Calculated properties

At the r2SCAN+U level, gamma-lithium iron dioxide shows a maximum local magnetic moment of 3.96 μ_B, a magnetization of 0.00 T and a ferromagnetic stabilization energy relative to the lowest competing magnetic order of -176 meV per magnetic atom. As measured, it has an ordered moment of 4.5 μB (tetragonal, for Fe, 77 K).
At the DFT-HSE06 level, orthorhombic VSnO4 (space group No. 65) (remark: the magnetic order is undecided) shows a maximum local magnetic moment of 0.81 μ_B, a magnetization of 0.18 T and a ferromagnetic stabilization energy relative to the lowest competing magnetic order of 0.0 meV per magnetic atom.
According to DFT-r2SCAN, cubic AuFe3N (space group No. 221) has a maximum local magnetic moment of 2.58 μ_B, a magnetization of 1.62 T, a magnitude of the spin polarisation of the Fermi-level density of states of 71 % and a ferromagnetic stabilization energy relative to the lowest competing magnetic order of 10 meV per magnetic atom.
At the r2SCAN+U level, triclinic Cu20O40As7P (space group No. 1) shows a maximum local magnetic moment of 0.71 μ_B, a magnetization of 0.00 T and a ferromagnetic stabilization energy relative to the lowest competing magnetic order of -9 meV per magnetic atom.